| Crystal | Space group | Theory | Result |
|---|---|---|---|
| SrAg3Al3 | P21/m, #11 | r2SCAN | ε_2 at 0.5 eV excluding the intraband (Drude) term 89; ε_2 at 0.75 eV excluding the intraband (Drude) term 78; ε_2 at 1 eV excluding the intraband (Drude) term 50; ε_2 at 1.25 eV excluding the intraband (Drude) term 33; ε_2 at 1.5 eV excluding the intraband (Drude) term 28; ε_2 at 2 eV excluding the intraband (Drude) term 20 |
| LaCu9Zn2 | I41/amd, #141 | r2SCAN | ε_2 at 0.5 eV excluding the intraband (Drude) term 168; ε_2 at 0.75 eV excluding the intraband (Drude) term 83; ε_2 at 1 eV excluding the intraband (Drude) term 49; ε_2 at 1.25 eV excluding the intraband (Drude) term 29; ε_2 at 1.5 eV excluding the intraband (Drude) term 17; ε_2 at 2 eV excluding the intraband (Drude) term 8.4 |
| MoIrZn | P4mm | r2SCAN | ε_2 at 0.5 eV excluding the intraband (Drude) term 37; ε_2 at 0.75 eV excluding the intraband (Drude) term 39; ε_2 at 1 eV excluding the intraband (Drude) term 34; ε_2 at 1.25 eV excluding the intraband (Drude) term 33; ε_2 at 1.5 eV excluding the intraband (Drude) term 32; ε_2 at 2 eV excluding the intraband (Drude) term 33 |
| BaAu3Ga | I4mm | r2SCAN | ε_2 at 3 eV excluding the intraband (Drude) term 6.8; ε_2 at 5 eV excluding the intraband (Drude) term 5.4 |
| TiIrAl | P63/mmc, #194 | r2SCAN | ε_2 at 3 eV excluding the intraband (Drude) term 12; ε_2 at 5 eV excluding the intraband (Drude) term 8.6 |
| Sr2AuAl6Si4 | R-3m, #166 | r2SCAN | ε_2 at 3 eV excluding the intraband (Drude) term 23; ε_2 at 5 eV excluding the intraband (Drude) term 8.6 |
| Bi4AuTe7 | P-3m1, #164 | r2SCAN+rVV10 | ε_2 at 0.5 eV excluding the intraband (Drude) term 20; ε_2 at 0.75 eV excluding the intraband (Drude) term 25; ε_2 at 1 eV excluding the intraband (Drude) term 17; ε_2 at 1.25 eV excluding the intraband (Drude) term 19; ε_2 at 1.5 eV excluding the intraband (Drude) term 28; ε_2 at 2 eV excluding the intraband (Drude) term 49 |
| Au6Ga2Al | P-62m, #189 | r2SCAN | ε_2 at 3 eV excluding the intraband (Drude) term 5.8; ε_2 at 5 eV excluding the intraband (Drude) term 4.2 |